Computed values

When the coincidence interface of Ir(111) with β-Si3N4(0001) (25:3 supercell match, relative rotation 30°, with the strain (3.2% and 3.2%) applied to Si3N4) is calculated with r2SCAN (remark: an idealized interface), the shortest Ir-N distance across the interface is 2.04 Å and the shortest Ir-Si distance across the interface is 2.26 Å.